First-principles data

| crystal | system | functional | remark | ground-state q_Bader(Rh) [e] | final-state Bader charge of Rh, including the core-hole charge [e] |
|---|---|---|---|---|---|
| pristine Rh(111) | surface Rh atom (bonded to H and 9 Rh, and to Si of the adsorbate; 0.1 Å above the adsorbate-free surface's top heavy atom; one of 2 alike) beside reacted SiH2Cl2 (split into Cl2Si (on Rh) and 2 × H (on Rh)), θ = 1.01 nm⁻² | r2SCAN on r2SCAN+rVV10 geometries | other products may be lower | -0.37 | -0.41 |